compound; space group; system; functional; remark; theoretical max. energy gap near EF [eV]; theoretical HOMO-LUMO energy gap ΔEHL [eV]
CIn₂N₇Sc₄Y₂; Cm, no. 8; close dopant pair; r²SCAN; doubtful: the moment doesn't fit the electron count, so bands are partly filled on this k-mesh; 0.256; 0.000